crystal; symmetry; method; result
HfZr3S3Se5; P3m1; r2SCAN+D3(BJ); "C13 8.51 GPa; C33 37.35 GPa; C44 10.49 GPa; Poisson's ratio from the Hill-averaged bulk and shear moduli 0.219"
rhombohedral Hg2Zn3S4Se; R3m, no. 160; PBEsol; "C13 45.80 GPa; C33 127.0 GPa; C44 20.24 GPa; Poisson's ratio from the Hill-averaged bulk and shear moduli 0.342; polycrystalline longitudinal elastic wave velocity vl 4.024 km/s; shear sound speed (polycrystalline) 1.974 km/s"
MgGeN2; I-42d; PBEsol; "C13 137.0 GPa; C33 176.9 GPa; C44 136.1 GPa; Poisson's ratio from the Hill-averaged bulk and shear moduli 0.284; polycrystalline longitudinal elastic wave velocity vl 7.720 km/s; shear sound speed (polycrystalline) 4.242 km/s"
K3InBr4; I4/mmm; PBEsol; "C13 5.65 GPa; C33 39.08 GPa; C44 4.16 GPa; Poisson's ratio from the Hill-averaged bulk and shear moduli 0.303; polycrystalline longitudinal elastic wave velocity vl 2.871 km/s; shear sound speed (polycrystalline) 1.525 km/s"